Simulation summary

| Crystal | Symmetry | Method | Result |
|---|---|---|---|
| CaPd₂Sr₄ | Ima2 | r2SCAN meta-GGA | nearest neighbours (Sr–Pd) 2.98 Å; nearest neighbours (Ca–Pd) 3.03 Å |
| Br₆ReTl₂ | Fm3̄m | r2SCAN+rVV10 | nearest neighbours (Re–Br) 2.51 Å; nearest neighbours (Tl–Br) 3.62 Å |
| Ge₆Y₄Zn₅ | Cmc2₁ | r2SCAN meta-GGA | nearest neighbours (Zn–Ge) 2.49 Å; nearest neighbours (Ge–Ge) 2.50 Å; nearest neighbours (Y–Ge) 2.89 Å |
| AuCeNaSe₃ | P2₁/m | r2SCAN+rVV10 | nearest neighbours (Au–Se) 2.53 Å; nearest neighbours (Ce–Se) 2.83 Å; nearest neighbours (Na–Se) 3.01 Å |
| BaCl₆Ir | C2/c | r2SCAN+rVV10 | nearest neighbours (Ir–Cl) 2.30 Å; nearest neighbours (Ba–Cl) 3.16 Å |
| Y2Sc2Sn2O | I4/mmm | r2SCAN meta-GGA | nearest neighbours (Sc–O) 2.18 Å; nearest neighbours (Y–O) 2.78 Å; nearest neighbours (Sc–Sn) 3.07 Å |
| CoRh₂V | P4/mmm | r2SCAN meta-GGA | nearest neighbours (Co–Rh) 2.61 Å; nearest neighbours (V–Rh) 2.61 Å |
| FLi₅O₄V | Cc | r2SCAN+U | nearest neighbours (V–O) 1.77 Å; nearest neighbours (Li–O) 1.90 Å; nearest neighbours (Li–F) 1.93 Å |
| Ni₃PtV | Cm | r2SCAN meta-GGA | nearest neighbours (V–Ni) 2.48 Å; nearest neighbours (Ni–Ni) 2.49 Å; nearest neighbours (Ni–Pt) 2.57 Å |
| SrNi2Pt | R-3m | r2SCAN meta-GGA | nearest neighbours (Ni–Pt) 2.45 Å; nearest neighbours (Sr–Ni) 2.80 Å |
| AuSb₂Sc₆ | P6̄2m | r2SCAN meta-GGA | nearest neighbours (Sc–Au) 2.76 Å; nearest neighbours (Sc–Sb) 2.97 Å |
| Mg6Pd2Cu | P-3m1 | r2SCAN meta-GGA | nearest neighbours (Mg–Cu) 2.56 Å; nearest neighbours (Mg–Pd) 2.69 Å |
| Ag₂RbTaTe₄ | Ama2 | r2SCAN+rVV10 | nearest neighbours (Ta–Te) 2.62 Å; nearest neighbours (Ag–Te) 2.74 Å; nearest neighbours (Rb–Te) 3.71 Å |
| Mo₅W₄ | I4/mmm | r2SCAN meta-GGA | nearest neighbours (Mo–Mo) 2.73 Å; nearest neighbours (W–Mo) 2.73 Å |
| CaO₇Rb₂Ta₂ | I4/mmm | r2SCAN meta-GGA | nearest neighbours (Ta–O) 1.86 Å; nearest neighbours (Ca–O) 2.71 Å; nearest neighbours (Rb–O) 2.85 Å |
| MgSiSr | P6₃/mmc | r2SCAN meta-GGA | nearest neighbours (Mg–Si) 2.67 Å; nearest neighbours (Sr–Mg) 3.44 Å |
| O₆Pd₂Rh | P4₂/mnm | r2SCAN meta-GGA | nearest neighbours (Rh–O) 1.93 Å; nearest neighbours (Pd–O) 1.97 Å |
| Ca2Ni3RuGe4 | P-4m2 | r2SCAN meta-GGA | nearest neighbours (Ni–Ge) 2.39 Å; nearest neighbours (Ru–Ge) 2.42 Å; nearest neighbours (Ca–Ni) 3.10 Å |
| AlIn₃Pd₄ | P4/mmm | r2SCAN meta-GGA | nearest neighbours (Pd–Al) 2.65 Å; nearest neighbours (Pd–In) 2.82 Å |
| AgAlO₄Si | I4̄ | r2SCAN meta-GGA | nearest neighbours (Si–O) 1.63 Å; nearest neighbours (Al–O) 1.75 Å; nearest neighbours (Ag–O) 2.42 Å |
| In₇SiSr₂ | P4̄m2 | r2SCAN meta-GGA | nearest neighbours (In–In) 2.79 Å; nearest neighbours (In–Si) 2.85 Å; nearest neighbours (Sr–In) 3.69 Å |
| TlBaNbS4 | Pnma | r2SCAN+rVV10 | nearest neighbours (Nb–S) 2.25 Å; nearest neighbours (Ba–S) 3.17 Å; nearest neighbours (Tl–S) 3.25 Å |
| GeO₆Pd₂ | Pnnm | r2SCAN meta-GGA | nearest neighbours (Ge–O) 1.89 Å; nearest neighbours (Pd–O) 1.99 Å |
| AlHf₂V₃ | R3̄m | r2SCAN meta-GGA | nearest neighbours (V–V) 2.58 Å; nearest neighbours (V–Al) 2.67 Å; nearest neighbours (Hf–Al) 3.04 Å |
| Co₄Zn₉Zr₁₁ | Cmmm | r2SCAN meta-GGA | nearest neighbours (Zr–Co) 2.51 Å; nearest neighbours (Zn–Zn) 2.69 Å; nearest neighbours (Co–Zn) 2.70 Å; nearest neighbours (Zr–Zn) 2.84 Å |
| Ga₃Pd₂ | P3̄m1 | r2SCAN meta-GGA | nearest neighbours (Pd–Ga) 2.52 Å |
| CuGa₂Nb | P4/mmm | r2SCAN meta-GGA | nearest neighbours (Cu–Ga) 2.73 Å; nearest neighbours (Nb–Ga) 2.73 Å |
| EuN₁₀Si₇ | Pc | r2SCAN meta-GGA | nearest neighbours (Si–N) 1.66 Å; nearest neighbours (Eu–N) 2.59 Å |
| CaBePF | P4/nmm | r2SCAN meta-GGA | nearest neighbours (Be–P) 2.24 Å; nearest neighbours (Ca–F) 2.30 Å |
| Cr₂RuTa₃ | P4/mmm | r2SCAN meta-GGA | nearest neighbours (Ta–Cr) 2.65 Å; nearest neighbours (Ta–Ru) 2.73 Å |
| HfIrRhSc | F4̄3m | r2SCAN meta-GGA | nearest neighbours (Hf–Rh) 2.80 Å; nearest neighbours (Sc–Ir) 2.80 Å; nearest neighbours (Sc–Rh) 2.80 Å |
| MgHfTeO6 | P-31c | r2SCAN meta-GGA | nearest neighbours (Te–O) 1.93 Å; nearest neighbours (Hf–O) 2.09 Å; nearest neighbours (Mg–O) 2.19 Å |